DFT results

PBE gives KLiNb₂O₆ (R3, no. 146) (remark: doubtful: it includes the strain energy of another functional's geometry) a formation energy of -2.48 eV atom⁻¹.

PET-OMAD-S (machine-learned potential) predicts that As₃MoTaW (P6̄m2, no. 187) has a minimum optical phonon frequency ω_min at the Γ point (imaginary modes negative) of 56.30 cm-1.